According to HSE06 ΔSCF on r²SCAN geometries, N on S's site next to P on S's site in 2H-MoS2 (P63/mmc) (2H polytype, at the measured lattice, charge 0, atom: Mo with 1 N at 2.00 Å, 4 S at 2.37 to 2.39 Å and 1 P at 2.42 Å, 2.0 Å from the defect) (remark: such values missed their lab check, which had only other elements) has a Mo 3d core-level binding energy shift from the defect-free crystal of -0.13 eV.